Simulation summary

When the Li-Ti-Zr compound LiTiZr$_{2}$ (Pmm2) (under an applied pressure of 6 GPa) is calculated with PBEsol, the volume is 18.3 Å³/atom.

We ran r2SCAN on CuPt-ordered GaAlAs$_{2}$ (R3m) (uniaxially strained by +1.5% along [0001], zero transverse strain) and found that its lowest optical phonon at the zone centre (negative if imaginary) is 72.25 cm⁻¹.

We ran PBE on Hf5CrIn2 (I4/mcm) and found that its magnetic moment is 0.00 μB/atom.

We ran r2SCAN on Li$_{3}$Mn$_{3}$AgO$_{6}$ (lithium manganese silver oxide) (P1) and found that its magnetic moment is 0.00 μB/atom.

We ran PBEsol on VRuO$_{4}$ (vanadium ruthenium oxide) (Cmmm) (+2% (001) biaxial strain, out-of-plane dimension fixed) and found that its density of states within about 0.2 eV of the Fermi level is 0.593 states/eV per atom, its energy relative to the unstrained cell is 15.24 meV/atom and its mean in-plane stress, positive in tension is 11.77 GPa.

When a freestanding sheet of BAs is calculated with PBE, the lowest optical phonon at the zone centre (negative if imaginary) is 191.5 cm⁻¹.

We ran SevenNet-l3i5 (machine-learned potential) on AuReO4 (I41/a) and found that its volume is 15.2 Å³/atom.

When rutile TiO$_{2}$ (uniaxial strain ε = +2% along [100]) is calculated with LDA, the computed smallest direct gap is 1.889 eV. In experiments on unstrained TiO2 (rutile, P42/mnm), the smallest direct gap is 3.2 eV.

We ran r2SCAN on YScGaN$_{3}$ (yttrium scandium gallium nitride) (Pm) (cell parameters taken from YScAlN$_{3}$) and found that its mean distance to the nearest neighbour is 2.164 Å and its mean distance from the Ga site to its first shell of neighbours is 2.170 Å.

We ran PBE on Heusler TiRu$_{2}$Al (Fm$\bar{3}$m) (remark: without LO-TO splitting) and found that its highest zone-center phonon is 318 cm-1.

We ran PBE0@PBE on ZrGeSi$_{4}$N$_{8}$ (Pm) (ε$_{biax}$ = -2.4% in the (001) plane) and found that its computed smallest direct gap is 4.410 eV.

We ran LDA on PbO (lead oxide) (Pmn2$_{1}$) (+1.5% (010) biaxial strain, out-of-plane dimension fixed) (remark: doubtful) and found that its energy relative to the unstrained cell is 4.465 meV/atom and its mean in-plane stress, positive in tension is 2.658 GPa.

When the Li-Ag compound LiAg$_{3}$ (Cmmm) is calculated with RPBE+SOC, the computed band gap is 0.00 eV.

We ran r2SCAN on Al$_{3}$NP$_{2}$ (P3m1) (ε$_{biax}$ = -3% in the (0001) plane) (remark: without LO-TO splitting) and found that its highest zone-center phonon is 697 cm-1.

When Nb5C6 (P63/mcm) is calculated with PBEsol, the volume is 11.7 Å³/atom.

When WMoN2 (Imm2) (-1.2% uniaxial strain along [010]) is calculated with PBE, the volume is 10.2 Å³/atom.